r2SCAN meta-GGA gives an In atom (bonded to 6 O; 3.81 Å from the defect) at an O vacancy (charge +2; the missing O was bonded to 4 In; nearest metals In at 2.2 Å, In at 2.4 Å, In at 2.5 Å, In at 2.5 Å and In at 3.0 Å) in amorphous oxide with a metal composition of In:Ga:Zn = 3:2:1 (remark: not checked against measurements; a learned potential made the glass; without the cell's charged background, about 0.2 eV higher per unit of positive charge; with the core hole its sign may differ) an In 1s BE shift (initial state only) vs. mean In BE of the defect-free film of 0.22 eV and a change in the atom's initial-state In 1s binding energy on introducing the defect of 0.20 eV. r2SCAN ΔSCF on HSE06 geometries predicts that an N atom (bonded to 2 Si at 1.73 to 1.75 Å and 1 Ga at 1.94 Å; 0.0 Å from the defect's centre; 1.2 Å into the amorphous Si3N4 from the interface at the Ga face (0001) of GaN) at an N dangling bond (backed by two Si and one Ga) (charge -1; 1.2 Å into the amorphous Si3N4 from the interface at the Ga face (0001) of GaN) in a stack of GaN with Si₃N₄ films on its polar faces (remark: atoms' shifts narrowly missed their lab check; one small model of the interface) has a N 1s chemical shift relative to the same atom in the absence of the defect of -2.51 eV. harmonic transition-state theory on optB88-vdW//rev-vdW-DF2 predicts that the reaction NiCp(NO)* + O* → Ni(NO)* + cyclo[CH(O)CHCHCHCH]* on Ni(111) (remark: the same calculation in rev-vdW-DF2 missed its lab check on barriers; the barrier may be too low, as DFT didn't follow the whole path; only an estimate, as no saddle converged) has a log10 of the forward rate constant in site⁻¹ s⁻¹ at 200 °C and unit coverages of -9.0, a log10 of the forward rate constant in site⁻¹ s⁻¹ at 300 °C and unit coverages of -5.2 and a log10 of the forward rate constant in site⁻¹ s⁻¹ at 400 °C and unit coverages of -2.4. harmonic transition-state theory on r2SCAN+rVV10//rev-vdW-DF2 predicts that the reaction Al(MeCp)* → Al* + (MeCp)* on Al-terminated D023-ZrAl3(110) (remark: the same calculation in rev-vdW-DF2 missed its lab check on barriers; DFT didn't follow the whole path) has a base-10 logarithm of the forward reaction rate constant in s⁻¹ at 200 °C of 4.9, a base-10 logarithm of the forward reaction rate constant in s⁻¹ at 300 °C of 6.2, a base-10 logarithm of the forward reaction rate constant in s⁻¹ at 400 °C of 7.2, a log10 of the reverse rate constant in s⁻¹ at 300 °C, per site at unit coverages of 6.0 and a base-10 logarithm of the reactive sticking coefficient at 300 °C of 0.0.